Calculated properties

FeCoNi$_2$(113) slab (P4$_2$/mmc); DFT (r2SCAN); work function φ: 4.67 eV
La$_2$MoO$_6$ (I$\bar{4}$2m); r2SCANh (remark: without LO-TO splitting); top zone-centre optical mode: 974 1/cm
BaAc3Co3NiC8 (P41); hybrid DFT (HSE06); theoretical bandgap: 0.72 eV
ZnInAl3As4Se (P1); hybrid DFT (HSE06); theoretical bandgap: 1.90 eV